First-principles data

When aniline adsorbed on bare WC(0001), ending in W (molecularly adsorbed at 1.14 per nm²) is calculated with vdW-DF2 (remark: the same calculation in r2SCAN+rVV10 missed its lab check), the adsorption energy, negative when adsorption is favourable is -1.24 eV.